1. Rb2NpCl4F2 [C2/m]: r²SCAN+rVV10 net magnetization 0.15 T
2. LaGdZn2As2O2 [P4mm]: r2SCAN electron effective mass for density of states calculations 0.35 m₀, conduction-band effective DOS at 300 K 5.2e+18 cm^-3, spacing of the two lowest conduction bands in the spin channel of the CBM 0.33 eV, hole effective mass mp* 0.42 m₀, m*_DOS,h 1.8 m₀, effective density of states at the valence band edge at 300 K 5.9e+19 cm^-3